Calculated properties

| Compound | Symmetry | Case | measured | Theory | Remark | Energy of formation [eV/atom] |
|---|---|---|---|---|---|---|
| In5P3As2 | R3m | - | - | SevenNet-l3i5 (machine-learned potential) | - | -0.23 |
| BiSbS3 | R3m | - | - | PBE+D3 | doubtful: it includes the strain energy of another functional's geometry | -0.35 |
| Co2Cu | I4/mcm | - | - | DFT-PBEsol | - | 0.42 |
| GaAlAs2 | Cm | - | - | r2SCAN+D4 | doubtful: it includes the strain energy of another functional's geometry | -0.52 |
| SOD-magnesia | - | - | MgO (periclase): formation enthalpy = -143.81 kcal/mol, or -3.1181 eV/atom (single crystal, 298.15 K, macrocrystal) | DFT (LDA) | - | -2.82 |
| 2H-carborundum | - | initialized in the wurtzite phase | SiC (phase not stated): formation enthalpy = -15 kcal/mol (298 K) | DFT-r2SCAN | doubtful: it includes the strain energy of another functional's geometry | -0.36 |
| Ti2GeO6 | C222 | - | - | DFT-PBE | - | -2.56 |
| W2STe3 | P-3m1 | - | - | PET-OMAD-S (machine-learned potential) | doubtful: it includes the strain energy of another functional's geometry | -0.21 |
| Cr3AlN | Pm-3m | - | - | DFT (LDA) | - | -0.51 |
| LaYTi2S6 | Fm-3m | - | - | revPBE | - | -1.45 |
| Ni3In3Sb2 | Pmm2 | - | - | DFT-PBE | - | 0.06 |
| PbSi5C5Sn | Cm | - | - | DFT-r2SCAN | doubtful: it includes the strain energy of another functional's geometry | 0.50 |
| molybdenum monophosphide | P6_3/mmc | - | - | DFT-PBEsol | doubtful: it includes the strain energy of another functional's geometry | -0.73 |
| Zn2SnSiO6 | R3 | - | - | DFT-PBEsol | - | -1.89 |
| HfTiGe2O8 | I-4 | - | - | AM05 | doubtful: it includes the strain energy of another functional's geometry | -2.44 |
| Hf2WC3 | I4/mmm | - | - | r2SCAN+SOC | - | -0.68 |
| ScSr2VO6 | P4/mmm | - | - | DFT-PBE | - | -2.87 |
| TiWCoAl3 | Amm2 | - | - | DFT-PBEsol | - | -0.23 |
| W2Mo2S7Se | Pm | - | - | PBE+D3(BJ) | - | -0.93 |
| V2Al3C4 | P6_3/mmc | - | - | DFT-PBE | - | -0.11 |
| InScSe3 | P6_3/mmc | - | - | MACE-MPA-0 (machine-learned potential) | - | -0.97 |
| LaRu3Si2 | P6/mmm | - | - | MACE-MPA-0 (machine-learned potential) | - | -0.66 |
| CrTiCN | Cm | - | - | PET-OMat-S (machine-learned potential) | - | -0.75 |
| LiMnAs | P4/nmm | - | - | SevenNet-l3i5 (machine-learned potential) | - | -0.45 |
| SrAu2O4 | I4_1/a | - | - | DFT-PBE | doubtful: it includes the strain energy of another functional's geometry | -1.12 |
| As2Sb2S3Te3 | Cm | - | - | DFT-PBEsol | - | -0.08 |
| BaBiS2F | P4/nmm | - | - | PBEsol+D3(BJ) | - | -2.00 |
| Pb2CdSe3 | P-3m1 | - | - | DFT-PBEsol | - | -0.50 |
| SrCa3CrO6 | C2/c | - | - | PBE+U | - | -2.92 |
| SnSeTe | - | sheet | - | DFT-PBE | - | 0.02 |
| lead zirconate titanate 50/50 | P4mm | - | - | DFT (LDA) | - | -2.76 |
| HfMo2N3 | P-3m1 | - | - | DFT-r2SCAN | doubtful | -0.80 |